Simulation summary

Formula, Space group, Case, Functional, Remark, Enthalpy of formation [eV atom⁻¹]
ZrTi2V2N5, Immm, -, SevenNet-l3i5 (machine-learned potential), -, -1.41
CuPtCo, #156, -, PBE, not the ground state, 0.03
Ni8SiGe3, #187, -, PBEsol, doubtful: it includes the strain energy of another functional's geometry, -0.38
CuIr, #166, initialized in the CuPt-type phase, RPBE, -, 0.11
Re3N2S3, #189, -, PET-OMAD-S (machine-learned potential), -, 0.55
Sn6NiCo2, #164, -, PET-OMat-S (machine-learned potential), -, -0.11
Ag3Zn3Pb2, Pmm2, -, r2SCAN, -, 0.10
ZrCr2N3, I4/mmm, -, PBE, not the ground state, -0.93
Ta2MoC3, C2/m, -, r2SCAN, -, -0.45
In4GaBAs6, Cm, -, rSCAN, doubtful: it includes the strain energy of another functional's geometry, -0.19
NbTaLi2Se6, #146, -, SevenNet-0 (machine-learned potential), -, -0.77
SnHfPb2O6, #123, -, r2SCAN, -, -2.14
Au3Cr3C, #227, -, PBE, -, 0.77
Al3Ta3C5, #194, -, PET-MAD-S 1.6 (machine-learned potential), -, -0.44
PtSnTe4, -, nanosheet, PET-MAD-S 1.6 (machine-learned potential), -, -0.25
Sb3B5N8, #156, -, r2SCAN+D3(BJ)+SOC, doubtful: it includes the strain energy of another functional's geometry, 0.12